Relaxed structures from a DFT study of SiH2I2 adsorbed on Co/Si-terminated CoSi(100) precovered with 0.6 iPr-dad per nm²

They can include metastable forms and reference structures, such as a clean host or a free molecule. Learned potentials proposed many of the starting structures, and made any amorphous part.

A slab (C8Co64H18I2N2Si65), relaxed in rev-vdW-DF2 with the first 64 atoms held:
159
Lattice="12.4992 0 0 0 12.4992 0 0 0 27.5" pbc="T T F"
Co 0 2.219 6
Co 6.25 2.219 6
Co 3.125 5.344 6
Co 9.374 5.344 6
Co 0 8.469 6
Co 6.25 8.469 6
Co 3.125 11.594 6
Co 9.374 11.594 6
Si 0.983 0 6.055
Si 7.232 0 6.055
Si 4.107 3.125 6.055
Si 10.357 3.125 6.055
Si 0.983 6.25 6.055
Si 7.232 6.25 6.055
Si 4.107 9.374 6.055
Si 10.357 9.374 6.055
Si 4.687 0.58 6.874
Si 10.937 0.58 6.874
Co 2.468 1.562 6.929
Co 8.718 1.562 6.929
Si 1.562 3.704 6.874
Si 7.812 3.704 6.874
Co 5.593 4.687 6.929
Co 11.842 4.687 6.929
Si 4.687 6.829 6.874
Si 10.937 6.829 6.874
Co 2.468 7.812 6.929
Co 8.718 7.812 6.929
Si 1.562 9.954 6.874
Si 7.812 9.954 6.874
Co 5.593 10.937 6.929
Co 11.842 10.937 6.929
Co 4.687 2.468 8.21
Co 10.937 2.468 8.21
Co 1.562 5.593 8.21
Co 7.812 5.593 8.21
Co 4.687 8.718 8.21
Co 10.937 8.718 8.21
Co 1.562 11.842 8.21
Co 7.812 11.842 8.21
Si 0.58 1.562 8.264
Si 6.829 1.562 8.264
Si 3.704 4.687 8.264
Si 9.954 4.687 8.264
Si 0.58 7.812 8.264
Si 6.829 7.812 8.264
Si 3.704 10.937 8.264
Si 9.954 10.937 8.264
Co 5.344 0 9.138
Co 11.594 0 9.138
Si 3.125 0.983 9.084
Si 9.374 0.983 9.084
Co 2.219 3.125 9.138
Co 8.469 3.125 9.138
Si 0 4.107 9.084
Si 6.25 4.107 9.084
Co 5.344 6.25 9.138
Co 11.594 6.25 9.138
Si 3.125 7.232 9.084
Si 9.374 7.232 9.084
Co 2.219 9.374 9.138
Co 8.469 9.374 9.138
Si 0 10.357 9.084
Si 6.25 10.357 9.084
Co 0.031 2.234 10.415
Co 6.273 2.221 10.418
Co 9.386 5.34 10.419
Co 3.131 5.35 10.428
Co 0.022 8.465 10.42
Co 6.255 8.459 10.416
Co 3.147 11.586 10.418
Co 9.384 11.602 10.425
Si 0.991 -0.001 10.469
Si 7.234 0.013 10.499
Si 4.111 3.122 10.488
Si 10.37 3.127 10.487
Si 0.98 6.246 10.518
Si 7.229 6.248 10.481
Si 4.104 9.363 10.489
Si 10.365 9.37 10.47
Si 4.71 0.561 11.292
Si 10.958 0.555 11.308
Co 2.494 1.537 11.312
Co 8.725 1.566 11.348
Si 1.599 3.683 11.332
Si 7.822 3.694 11.327
Co 5.599 4.654 11.306
Si 4.682 6.807 11.312
Si 10.947 6.823 11.312
Co 8.722 7.804 11.285
Si 1.584 9.934 11.306
Si 7.802 9.949 11.29
Co 5.61 10.896 11.297
Co 11.852 10.913 11.333
Co 11.852 4.674 11.397
Co 2.453 7.821 11.376
Co 11.006 2.43 12.565
Co 4.761 2.466 12.59
Co 1.563 5.573 12.637
Co 7.836 5.631 12.589
Co 4.721 8.717 12.601
Co 10.977 8.74 12.577
Co 1.57 11.826 12.554
Co 7.847 11.87 12.612
Si 9.951 10.938 12.738
Si 0.604 1.495 12.794
Si 9.951 4.671 12.757
Si 3.711 10.899 12.802
Si 6.876 1.549 12.908
Si 3.705 4.639 12.866
Si 0.593 7.753 12.896
Si 6.845 7.797 12.851
Co 5.321 6.183 13.417
Si 9.41 7.231 13.433
Co 8.456 9.342 13.399
Co 5.334 12.422 13.395
Si 3.242 0.88 13.468
Si 9.476 0.948 13.493
Co 2.272 2.955 13.466
Co 8.505 3.076 13.526
Si 6.339 4.072 13.459
Si 3.192 7.157 13.497
Si 0.066 10.221 13.479
Si 6.339 10.303 13.457
Co 11.579 12.427 13.532
Si 0.139 3.923 13.559
Co 11.492 6.216 13.556
Co 2.199 9.333 13.617
N 12.008 11 15.033
H 11.537 6.565 15.076
H 10.112 10.143 15.197
Si 11.533 4.842 15.358
H 4.215 8.966 15.447
N 2.444 10.051 15.36
C 0.546 11.612 15.752
C 10.887 10.497 15.906
C 1.835 11.116 15.917
I 2.481 2.559 15.998
I 9.277 3.654 15.97
H 11.806 8.53 16.065
C 3.563 9.473 16.174
H 4.713 11.333 16.243
H 10.036 12.485 16.188
H 0.269 12.465 16.379
H 2.415 7.664 16.571
H 12.083 5.011 16.739
C 11.374 9.302 16.72
H 2.402 11.676 16.669
C 10.28 11.589 16.778
C 4.426 10.503 16.908
C 2.993 8.42 17.125
H 5.348 10.002 17.24
H 9.347 11.211 17.223
H 10.53 8.855 17.266
H 12.138 9.608 17.451
H 10.948 11.88 17.602
H 3.808 7.909 17.658
H 3.939 10.918 17.803
H 2.329 8.889 17.869

A slab (C8Co64H18I2N2Si65), relaxed in rev-vdW-DF2 with the first 64 atoms held:
159
Lattice="12.4992 0 0 0 12.4992 0 0 0 27.5" pbc="T T F"
Co 0 2.219 6
Co 6.25 2.219 6
Co 3.125 5.344 6
Co 9.374 5.344 6
Co 0 8.469 6
Co 6.25 8.469 6
Co 3.125 11.594 6
Co 9.374 11.594 6
Si 0.983 0 6.055
Si 7.232 0 6.055
Si 4.107 3.125 6.055
Si 10.357 3.125 6.055
Si 0.983 6.25 6.055
Si 7.232 6.25 6.055
Si 4.107 9.374 6.055
Si 10.357 9.374 6.055
Si 4.687 0.58 6.874
Si 10.937 0.58 6.874
Co 2.468 1.562 6.929
Co 8.718 1.562 6.929
Si 1.562 3.704 6.874
Si 7.812 3.704 6.874
Co 5.593 4.687 6.929
Co 11.842 4.687 6.929
Si 4.687 6.829 6.874
Si 10.937 6.829 6.874
Co 2.468 7.812 6.929
Co 8.718 7.812 6.929
Si 1.562 9.954 6.874
Si 7.812 9.954 6.874
Co 5.593 10.937 6.929
Co 11.842 10.937 6.929
Co 4.687 2.468 8.21
Co 10.937 2.468 8.21
Co 1.562 5.593 8.21
Co 7.812 5.593 8.21
Co 4.687 8.718 8.21
Co 10.937 8.718 8.21
Co 1.562 11.842 8.21
Co 7.812 11.842 8.21
Si 0.58 1.562 8.264
Si 6.829 1.562 8.264
Si 3.704 4.687 8.264
Si 9.954 4.687 8.264
Si 0.58 7.812 8.264
Si 6.829 7.812 8.264
Si 3.704 10.937 8.264
Si 9.954 10.937 8.264
Co 5.344 0 9.138
Co 11.594 0 9.138
Si 3.125 0.983 9.084
Si 9.374 0.983 9.084
Co 2.219 3.125 9.138
Co 8.469 3.125 9.138
Si 0 4.107 9.084
Si 6.25 4.107 9.084
Co 5.344 6.25 9.138
Co 11.594 6.25 9.138
Si 3.125 7.232 9.084
Si 9.374 7.232 9.084
Co 2.219 9.374 9.138
Co 8.469 9.374 9.138
Si 0 10.357 9.084
Si 6.25 10.357 9.084
Co 0.01 2.221 10.431
Co 6.274 2.234 10.437
Co 3.141 5.337 10.408
Co 9.381 5.344 10.449
Co 0.009 8.465 10.407
Co 6.257 8.455 10.409
Co 3.135 11.595 10.421
Co 9.376 11.576 10.429
Si 0.981 0.005 10.487
Si 4.121 3.121 10.491
Si 10.36 3.128 10.513
Si 0.991 6.25 10.471
Si 7.244 6.23 10.525
Si 4.106 9.392 10.473
Si 10.349 9.368 10.482
Si 7.228 12.493 10.494
Si 4.694 0.57 11.304
Si 10.935 0.567 11.301
Co 2.487 1.531 11.313
Co 8.735 1.523 11.303
Si 1.57 3.68 11.294
Si 7.849 3.709 11.31
Co 11.855 4.687 11.347
Si 4.683 6.827 11.272
Si 10.968 6.821 11.304
Co 2.463 7.829 11.321
Si 7.809 9.933 11.318
Si 1.564 9.955 11.295
Co 5.6 10.916 11.303
Co 11.842 10.917 11.293
Co 5.639 4.674 11.376
Co 8.749 7.772 11.382
Co 4.737 2.48 12.616
Co 10.992 2.472 12.628
Co 1.619 5.604 12.566
Co 4.689 8.74 12.575
Co 10.975 8.753 12.596
Co 1.583 11.829 12.593
Co 7.829 11.836 12.62
Si 3.703 4.658 12.729
Si 0.598 7.797 12.749
Si 6.77 7.849 12.672
Co 7.873 5.632 12.788
Si 9.928 10.879 12.817
Si 0.616 1.519 12.871
Si 6.872 1.52 12.882
Si 10.044 4.677 12.911
Si 3.71 10.912 12.853
Co 2.218 3.065 13.405
Co 8.5 3.06 13.38
Co 5.311 6.223 13.441
Si 3.203 7.162 13.444
Si 0.042 10.317 13.433
Co 11.562 12.421 13.412
Co 5.305 12.45 13.42
Si 3.202 0.931 13.475
Si 9.457 0.918 13.454
Si 6.379 3.947 13.506
Si 0.12 4.046 13.476
Co 11.686 6.194 13.519
Si 9.605 7.188 13.535
Co 8.334 9.283 13.527
Si 6.27 10.336 13.498
Co 2.222 9.273 13.583
C 7.78 6.221 14.799
H 2.871 9.921 14.811
N 8.491 7.508 14.933
N 5.718 4.927 14.951
C 6.335 6.163 15.148
H 4.049 3.76 15.361
H 8.346 5.447 15.36
Si 1.7 8.757 15.632
H 10.531 9.159 15.617
H 5.927 6.784 15.946
H 8.992 10.041 15.859
C 4.775 4.35 15.954
I 12.453 6.675 15.955
H 3.539 6.135 16.102
H 6.054 2.606 16.241
C 8.874 7.925 16.316
C 9.64 9.234 16.254
H 9.539 7.136 16.721
H 2.638 8.259 16.688
C 5.567 3.39 16.841
C 4.01 5.388 16.758
H 6.906 8.726 16.8
I 0.578 10.632 16.936
C 7.67 8.07 17.248
H 3.207 4.887 17.316
H 9.971 9.528 17.26
H 6.344 3.931 17.405
H 4.652 5.908 17.487
H 7.214 7.105 17.506
H 4.892 2.903 17.56
H 8.005 8.532 18.188

A slab (C8Co64H18I2N2Si65), relaxed in rev-vdW-DF2 with the first 64 atoms held:
159
Lattice="12.4992 0 0 0 12.4992 0 0 0 27.5" pbc="T T F"
Co 0 2.219 6
Co 6.25 2.219 6
Co 3.125 5.344 6
Co 9.374 5.344 6
Co 0 8.469 6
Co 6.25 8.469 6
Co 3.125 11.594 6
Co 9.374 11.594 6
Si 0.983 0 6.055
Si 7.232 0 6.055
Si 4.107 3.125 6.055
Si 10.357 3.125 6.055
Si 0.983 6.25 6.055
Si 7.232 6.25 6.055
Si 4.107 9.374 6.055
Si 10.357 9.374 6.055
Si 4.687 0.58 6.874
Si 10.937 0.58 6.874
Co 2.468 1.562 6.929
Co 8.718 1.562 6.929
Si 1.562 3.704 6.874
Si 7.812 3.704 6.874
Co 5.593 4.687 6.929
Co 11.842 4.687 6.929
Si 4.687 6.829 6.874
Si 10.937 6.829 6.874
Co 2.468 7.812 6.929
Co 8.718 7.812 6.929
Si 1.562 9.954 6.874
Si 7.812 9.954 6.874
Co 5.593 10.937 6.929
Co 11.842 10.937 6.929
Co 4.687 2.468 8.21
Co 10.937 2.468 8.21
Co 1.562 5.593 8.21
Co 7.812 5.593 8.21
Co 4.687 8.718 8.21
Co 10.937 8.718 8.21
Co 1.562 11.842 8.21
Co 7.812 11.842 8.21
Si 0.58 1.562 8.264
Si 6.829 1.562 8.264
Si 3.704 4.687 8.264
Si 9.954 4.687 8.264
Si 0.58 7.812 8.264
Si 6.829 7.812 8.264
Si 3.704 10.937 8.264
Si 9.954 10.937 8.264
Co 5.344 0 9.138
Co 11.594 0 9.138
Si 3.125 0.983 9.084
Si 9.374 0.983 9.084
Co 2.219 3.125 9.138
Co 8.469 3.125 9.138
Si 0 4.107 9.084
Si 6.25 4.107 9.084
Co 5.344 6.25 9.138
Co 11.594 6.25 9.138
Si 3.125 7.232 9.084
Si 9.374 7.232 9.084
Co 2.219 9.374 9.138
Co 8.469 9.374 9.138
Si 0 10.357 9.084
Si 6.25 10.357 9.084
Co 0.005 2.205 10.427
Co 6.26 2.228 10.418
Co 3.135 5.342 10.416
Co 9.389 5.333 10.416
Co 0.012 8.469 10.427
Co 6.269 8.47 10.416
Co 3.149 11.592 10.418
Co 9.404 11.608 10.42
Si 7.243 0.005 10.488
Si 4.106 3.13 10.482
Si 10.35 3.115 10.511
Si 0.985 6.235 10.483
Si 7.238 6.251 10.472
Si 4.112 9.386 10.48
Si 10.365 9.375 10.488
Si 0.989 12.488 10.487
Si 4.698 0.57 11.324
Si 10.969 0.553 11.334
Co 2.478 1.529 11.308
Si 1.557 3.678 11.304
Si 7.817 3.705 11.311
Co 5.571 4.72 11.333
Co 11.854 4.654 11.311
Si 4.702 6.826 11.291
Si 10.932 6.808 11.301
Co 2.479 7.782 11.337
Co 8.739 7.778 11.298
Si 1.599 9.932 11.317
Si 7.823 9.932 11.291
Co 5.597 10.94 11.334
Co 11.875 10.911 11.334
Co 8.718 1.551 11.395
Co 4.703 2.498 12.596
Co 10.94 2.453 12.621
Co 1.609 5.591 12.598
Co 7.838 5.619 12.573
Co 4.691 8.708 12.561
Co 10.976 8.737 12.614
Co 1.64 11.834 12.596
Co 7.878 11.812 12.572
Si 0.578 7.795 12.733
Si 0.579 1.518 12.839
Si 6.821 1.545 12.761
Si 3.724 4.649 12.843
Si 6.827 7.784 12.79
Si 9.98 10.882 12.819
Si 9.959 4.656 12.897
Si 3.751 10.902 12.881
Co 2.185 3.053 13.424
Si 6.278 4.088 13.443
Co 11.584 6.194 13.402
Co 8.442 9.288 13.405
Si 3.209 0.938 13.457
Co 8.37 3.11 13.547
Si 0.061 4.046 13.47
Si 3.197 7.101 13.478
Si 9.469 7.172 13.465
Co 2.219 9.301 13.532
Si 0.136 10.284 13.504
Si 6.333 10.284 13.459
Co 11.652 12.345 13.49
Co 5.37 12.433 13.514
Si 9.507 0.815 13.563
Co 5.327 6.215 13.609
H 8.523 3.523 15.03
N 2.646 7.838 15.049
H 0.729 7.01 15.155
Si 8.372 1.758 15.34
H 7.37 5.801 15.405
N 5.583 6.862 15.366
C 3.678 8.4 15.815
H 2.342 5.293 15.925
C 1.508 7.306 15.887
I 6.124 0.512 15.954
C 4.963 7.9 15.969
I 11.778 12.27 16.03
C 6.696 6.242 16.155
H 0.705 9.299 16.286
H 5.572 4.388 16.393
H 7.841 8.091 16.384
H 3.389 9.218 16.48
C 1.965 6.053 16.627
H 8.864 1.953 16.738
C 0.915 8.357 16.815
H 5.524 8.414 16.756
C 6.127 5.11 17.012
C 7.534 7.219 16.982
H 1.117 5.617 17.176
H 12.462 7.981 17.216
H 2.761 6.291 17.349
H 8.446 6.695 17.305
H 6.943 4.574 17.522
H 1.573 8.573 17.671
H 5.44 5.507 17.777
H 7.021 7.57 17.891

A slab (C8Co64H18I2N2Si65), relaxed in rev-vdW-DF2 with the first 64 atoms held:
159
Lattice="12.4992 0 0 0 12.4992 0 0 0 27.5" pbc="T T F"
Co 0 2.219 6
Co 6.25 2.219 6
Co 3.125 5.344 6
Co 9.374 5.344 6
Co 0 8.469 6
Co 6.25 8.469 6
Co 3.125 11.594 6
Co 9.374 11.594 6
Si 0.983 0 6.055
Si 7.232 0 6.055
Si 4.107 3.125 6.055
Si 10.357 3.125 6.055
Si 0.983 6.25 6.055
Si 7.232 6.25 6.055
Si 4.107 9.374 6.055
Si 10.357 9.374 6.055
Si 4.687 0.58 6.874
Si 10.937 0.58 6.874
Co 2.468 1.562 6.929
Co 8.718 1.562 6.929
Si 1.562 3.704 6.874
Si 7.812 3.704 6.874
Co 5.593 4.687 6.929
Co 11.842 4.687 6.929
Si 4.687 6.829 6.874
Si 10.937 6.829 6.874
Co 2.468 7.812 6.929
Co 8.718 7.812 6.929
Si 1.562 9.954 6.874
Si 7.812 9.954 6.874
Co 5.593 10.937 6.929
Co 11.842 10.937 6.929
Co 4.687 2.468 8.21
Co 10.937 2.468 8.21
Co 1.562 5.593 8.21
Co 7.812 5.593 8.21
Co 4.687 8.718 8.21
Co 10.937 8.718 8.21
Co 1.562 11.842 8.21
Co 7.812 11.842 8.21
Si 0.58 1.562 8.264
Si 6.829 1.562 8.264
Si 3.704 4.687 8.264
Si 9.954 4.687 8.264
Si 0.58 7.812 8.264
Si 6.829 7.812 8.264
Si 3.704 10.937 8.264
Si 9.954 10.937 8.264
Co 5.344 0 9.138
Co 11.594 0 9.138
Si 3.125 0.983 9.084
Si 9.374 0.983 9.084
Co 2.219 3.125 9.138
Co 8.469 3.125 9.138
Si 0 4.107 9.084
Si 6.25 4.107 9.084
Co 5.344 6.25 9.138
Co 11.594 6.25 9.138
Si 3.125 7.232 9.084
Si 9.374 7.232 9.084
Co 2.219 9.374 9.138
Co 8.469 9.374 9.138
Si 0 10.357 9.084
Si 6.25 10.357 9.084
Co 0.008 2.212 10.423
Co 6.25 2.213 10.443
Co 3.142 5.347 10.407
Co 9.391 5.346 10.414
Co 6.257 8.443 10.427
Co 0.009 8.473 10.417
Co 3.147 11.605 10.439
Co 9.379 11.584 10.426
Si 0.997 0.006 10.49
Si 4.112 3.104 10.515
Si 10.36 3.134 10.495
Si 7.234 6.24 10.493
Si 0.987 6.269 10.463
Si 4.109 9.369 10.497
Si 10.352 9.376 10.48
Si 7.227 12.488 10.498
Si 4.714 0.575 11.313
Si 10.934 0.573 11.291
Co 8.736 1.525 11.295
Si 1.556 3.703 11.28
Si 7.848 3.695 11.275
Co 11.843 4.697 11.321
Si 4.704 6.806 11.317
Si 10.941 6.825 11.318
Co 2.466 7.835 11.35
Co 8.734 7.783 11.313
Si 7.805 9.928 11.303
Si 1.575 9.956 11.307
Co 5.606 10.891 11.303
Co 11.851 10.925 11.292
Co 2.5 1.553 11.389
Co 5.628 4.638 11.366
Co 10.983 2.497 12.608
Co 1.587 5.627 12.551
Co 7.876 5.614 12.61
Co 4.71 8.698 12.623
Co 10.972 8.762 12.596
Co 1.594 11.828 12.612
Co 7.85 11.841 12.613
Si 3.657 4.711 12.663
Si 0.578 1.538 12.759
Co 4.719 2.493 12.761
Si 6.822 7.747 12.834
Si 0.579 7.795 12.755
Si 9.962 10.915 12.839
Si 6.89 1.534 12.855
Si 10.011 4.699 12.893
Si 3.728 10.87 12.897
Co 8.523 3.065 13.366
Co 8.439 9.299 13.417
Si 0.025 10.333 13.438
Co 5.348 12.42 13.39
Co 11.576 12.45 13.397
Si 3.226 0.816 13.524
Si 9.468 0.93 13.452
Co 2.177 3.119 13.467
Si 6.491 4.039 13.496
Si 0.08 4.086 13.45
Co 5.245 6.141 13.512
Co 11.629 6.201 13.513
Si 3.182 7.155 13.496
Si 9.476 7.202 13.461
Si 6.325 10.287 13.467
Co 2.191 9.268 13.639
C 4.677 3.06 14.765
N 5.432 4.311 14.921
H 2.718 9.934 14.919
N 2.596 1.838 14.968
C 3.248 3.057 15.158
H 5.212 2.239 15.282
H 1.103 0.506 15.51
Si 1.493 8.715 15.625
H 7.349 6.157 15.844
H 0.179 2.811 15.937
H 5.679 6.8 15.859
C 1.715 1.267 16.026
H 2.9 3.683 15.989
I 12.388 6.564 15.953
H 7.762 3.687 16.309
C 5.827 4.674 16.314
C 6.374 6.095 16.352
H 3.252 12.309 16.548
I 12.268 10.394 16.612
C 0.781 2.272 16.684
H 6.448 2.655 16.933
C 6.834 3.684 16.906
H 4.894 4.641 16.909
H 2.307 8.45 16.856
C 2.623 0.568 17.04
H 0.09 1.728 17.345
H 1.321 3.008 17.3
H 6.507 6.423 17.393
H 3.282 1.299 17.536
H 2.017 0.066 17.807
H 7.086 3.975 17.936

A slab (C8Co64H18I2N2Si65), relaxed in rev-vdW-DF2 with the first 64 atoms held:
159
Lattice="12.4992 0 0 0 12.4992 0 0 0 27.5" pbc="T T F"
Co 0 2.219 6
Co 6.25 2.219 6
Co 3.125 5.344 6
Co 9.374 5.344 6
Co 0 8.469 6
Co 6.25 8.469 6
Co 3.125 11.594 6
Co 9.374 11.594 6
Si 0.983 0 6.055
Si 7.232 0 6.055
Si 4.107 3.125 6.055
Si 10.357 3.125 6.055
Si 0.983 6.25 6.055
Si 7.232 6.25 6.055
Si 4.107 9.374 6.055
Si 10.357 9.374 6.055
Si 4.687 0.58 6.874
Si 10.937 0.58 6.874
Co 2.468 1.562 6.929
Co 8.718 1.562 6.929
Si 1.562 3.704 6.874
Si 7.812 3.704 6.874
Co 5.593 4.687 6.929
Co 11.842 4.687 6.929
Si 4.687 6.829 6.874
Si 10.937 6.829 6.874
Co 2.468 7.812 6.929
Co 8.718 7.812 6.929
Si 1.562 9.954 6.874
Si 7.812 9.954 6.874
Co 5.593 10.937 6.929
Co 11.842 10.937 6.929
Co 4.687 2.468 8.21
Co 10.937 2.468 8.21
Co 1.562 5.593 8.21
Co 7.812 5.593 8.21
Co 4.687 8.718 8.21
Co 10.937 8.718 8.21
Co 1.562 11.842 8.21
Co 7.812 11.842 8.21
Si 0.58 1.562 8.264
Si 6.829 1.562 8.264
Si 3.704 4.687 8.264
Si 9.954 4.687 8.264
Si 0.58 7.812 8.264
Si 6.829 7.812 8.264
Si 3.704 10.937 8.264
Si 9.954 10.937 8.264
Co 5.344 0 9.138
Co 11.594 0 9.138
Si 3.125 0.983 9.084
Si 9.374 0.983 9.084
Co 2.219 3.125 9.138
Co 8.469 3.125 9.138
Si 0 4.107 9.084
Si 6.25 4.107 9.084
Co 5.344 6.25 9.138
Co 11.594 6.25 9.138
Si 3.125 7.232 9.084
Si 9.374 7.232 9.084
Co 2.219 9.374 9.138
Co 8.469 9.374 9.138
Si 0 10.357 9.084
Si 6.25 10.357 9.084
Co 0.016 2.219 10.418
Co 6.257 2.217 10.41
Co 3.136 5.347 10.427
Co 9.384 5.325 10.424
Co 0.009 8.462 10.424
Co 6.271 8.481 10.442
Co 3.135 11.59 10.421
Co 9.375 11.586 10.444
Si 0.987 0.005 10.49
Si 4.106 3.144 10.468
Si 10.357 3.114 10.486
Si 7.234 6.248 10.485
Si 0.98 6.254 10.483
Si 4.122 9.377 10.494
Si 10.354 9.364 10.498
Si 7.237 12.477 10.517
Si 4.681 0.582 11.285
Si 10.97 0.564 11.277
Co 2.468 1.573 11.324
Si 1.565 3.704 11.317
Si 7.836 3.682 11.303
Co 5.599 4.69 11.324
Co 11.849 4.663 11.302
Si 4.703 6.826 11.328
Si 10.933 6.809 11.301
Co 2.482 7.797 11.299
Co 8.734 7.77 11.302
Si 1.562 9.943 11.294
Si 7.84 9.95 11.316
Co 11.865 10.898 11.301
Co 8.75 1.508 11.367
Co 5.628 10.934 11.389
Co 4.697 2.508 12.57
Co 10.988 2.488 12.602
Co 1.59 5.624 12.599
Co 7.847 5.591 12.602
Co 4.728 8.73 12.627
Co 10.985 8.717 12.613
Co 1.609 11.869 12.605
Si 6.78 1.585 12.666
Si 0.616 1.561 12.848
Si 9.95 4.63 12.84
Si 3.701 4.67 12.792
Si 3.705 10.92 12.75
Co 7.844 11.863 12.77
Si 6.858 7.747 12.88
Si 0.606 7.793 12.86
Si 10.016 10.907 12.851
Si 3.202 0.959 13.448
Si 6.325 4.038 13.433
Si 0.062 4.083 13.444
Co 11.565 6.186 13.412
Si 3.174 7.208 13.442
Co 2.211 9.332 13.408
Co 8.48 9.297 13.396
Co 11.645 12.435 13.374
Co 5.304 0.002 13.483
Si 9.607 0.914 13.5
Co 8.381 3.024 13.477
Co 2.214 3.071 13.525
Co 5.313 6.141 13.531
Si 9.456 7.168 13.469
Si 6.356 10.192 13.526
Si 0.105 10.304 13.47
C 7.813 12.41 14.782
N 8.57 1.157 14.945
N 5.712 11.209 14.974
C 6.382 12.419 15.169
H 8.342 11.58 15.292
H 4.225 9.872 15.512
H 10.419 3.065 15.847
H 8.73 3.632 15.943
H 3.235 12.14 15.876
H 6.051 0.536 16.016
H 5.625 2.922 16.035
C 4.818 10.651 16.027
I 2.369 3.403 16.1
I 5.452 6.176 16.136
H 10.967 0.617 16.264
C 8.986 1.503 16.332
C 9.471 2.946 16.394
H 6.41 9.281 16.615
C 3.855 11.656 16.644
Si 4.734 3.869 16.763
C 10.051 0.544 16.874
H 9.716 11.995 16.858
H 8.073 1.412 16.954
C 5.709 9.99 17.081
H 4.378 12.434 17.223
H 3.183 11.125 17.335
H 9.634 3.252 17.439
H 6.3 10.748 17.62
H 5.095 9.445 17.814
H 10.303 0.803 17.913
H 4.824 3.755 18.247

A slab (C8Co64H18I2N2Si65), relaxed in rev-vdW-DF2 with the first 64 atoms held:
159
Lattice="12.4992 0 0 0 12.4992 0 0 0 30" pbc="T T F"
Co 0 2.219 6
Co 6.25 2.219 6
Co 3.125 5.344 6
Co 9.374 5.344 6
Co 0 8.469 6
Co 6.25 8.469 6
Co 3.125 11.594 6
Co 9.374 11.594 6
Si 0.983 0 6.055
Si 7.232 0 6.055
Si 4.107 3.125 6.055
Si 10.357 3.125 6.055
Si 0.983 6.25 6.055
Si 7.232 6.25 6.055
Si 4.107 9.374 6.055
Si 10.357 9.374 6.055
Si 4.687 0.58 6.874
Si 10.937 0.58 6.874
Co 2.468 1.562 6.929
Co 8.718 1.562 6.929
Si 1.562 3.704 6.874
Si 7.812 3.704 6.874
Co 5.593 4.687 6.929
Co 11.842 4.687 6.929
Si 4.687 6.829 6.874
Si 10.937 6.829 6.874
Co 2.468 7.812 6.929
Co 8.718 7.812 6.929
Si 1.562 9.954 6.874
Si 7.812 9.954 6.874
Co 5.593 10.937 6.929
Co 11.842 10.937 6.929
Co 4.687 2.468 8.21
Co 10.937 2.468 8.21
Co 1.562 5.593 8.21
Co 7.812 5.593 8.21
Co 4.687 8.718 8.21
Co 10.937 8.718 8.21
Co 1.562 11.842 8.21
Co 7.812 11.842 8.21
Si 0.58 1.562 8.264
Si 6.829 1.562 8.264
Si 3.704 4.687 8.264
Si 9.954 4.687 8.264
Si 0.58 7.812 8.264
Si 6.829 7.812 8.264
Si 3.704 10.937 8.264
Si 9.954 10.937 8.264
Co 5.344 0 9.139
Co 11.594 0 9.139
Si 3.125 0.983 9.084
Si 9.374 0.983 9.084
Co 2.219 3.125 9.139
Co 8.469 3.125 9.139
Si 0 4.107 9.084
Si 6.25 4.107 9.084
Co 5.344 6.25 9.139
Co 11.594 6.25 9.139
Si 3.125 7.232 9.084
Si 9.374 7.232 9.084
Co 2.219 9.374 9.139
Co 8.469 9.374 9.139
Si 0 10.357 9.084
Si 6.25 10.357 9.084
Co 0.016 2.211 10.421
Co 6.272 2.219 10.423
Co 3.135 5.342 10.426
Co 9.394 5.335 10.417
Co 0.01 8.466 10.427
Co 6.261 8.465 10.427
Co 3.137 11.589 10.43
Co 9.386 11.606 10.431
Si 7.237 0.005 10.502
Si 4.117 3.117 10.482
Si 10.363 3.121 10.485
Si 0.981 6.255 10.491
Si 7.232 6.253 10.472
Si 4.108 9.37 10.494
Si 10.355 9.375 10.496
Si 0.984 12.497 10.496
Si 4.699 0.567 11.303
Si 10.946 0.57 11.307
Co 2.494 1.54 11.309
Si 1.561 3.695 11.295
Si 7.837 3.695 11.298
Co 5.603 4.669 11.339
Co 11.86 4.658 11.302
Si 4.702 6.819 11.322
Si 10.94 6.821 11.297
Co 2.484 7.79 11.318
Co 8.727 7.79 11.302
Si 1.566 9.943 11.307
Si 7.818 9.948 11.306
Co 5.61 10.909 11.315
Co 11.855 10.906 11.313
Co 8.718 1.582 11.366
Co 4.753 2.488 12.601
Co 10.989 2.487 12.599
Co 1.595 5.623 12.61
Co 7.814 5.586 12.554
Co 4.729 8.725 12.615
Co 10.976 8.729 12.616
Co 1.608 11.865 12.614
Co 7.855 11.859 12.628
Si 3.7 4.695 12.733
Si 0.616 1.552 12.847
Si 9.955 4.666 12.795
Si 6.845 7.771 12.833
Si 3.733 10.918 12.838
Si 6.876 1.533 12.858
Si 0.6 7.792 12.859
Si 9.983 10.911 12.864
Co 2.222 3.086 13.401
Co 11.563 6.185 13.403
Co 2.208 9.33 13.42
Co 8.448 9.309 13.409
Co 5.334 12.449 13.415
Co 11.592 12.45 13.407
Si 9.475 0.936 13.487
Si 3.223 0.955 13.467
Si 6.331 3.994 13.482
Si 0.096 4.066 13.464
Co 5.317 6.195 13.541
Si 3.205 7.208 13.497
Si 9.444 7.167 13.454
Si 0.093 10.321 13.479
Si 6.339 10.31 13.471
Co 8.467 3.095 13.618
N 5.768 4.738 15.047
H 3.87 3.872 15.154
H 10.494 2.698 15.427
N 8.716 3.77 15.374
C 6.801 5.301 15.818
C 4.639 4.192 15.886
H 5.506 2.196 15.955
C 8.085 4.805 15.973
C 9.852 3.197 16.166
H 10.985 5.067 16.21
H 3.773 6.16 16.242
H 6.515 6.129 16.47
H 8.737 1.376 16.585
C 5.113 2.957 16.646
C 4.018 5.242 16.798
H 8.646 5.334 16.75
C 10.725 4.232 16.882
C 9.314 2.139 17.129
H 4.269 2.515 17.197
H 11.663 3.742 17.186
H 3.084 4.842 17.22
H 5.902 3.219 17.368
H 4.679 5.501 17.639
H 10.145 1.638 17.651
H 10.261 4.639 17.793
H 8.657 2.599 17.884
I 0.408 7.222 19.04
Si 0.301 8.176 21.299
H 11.892 9.35 21.264
I 2.495 8.938 22.084
H 12.314 7.128 22.232
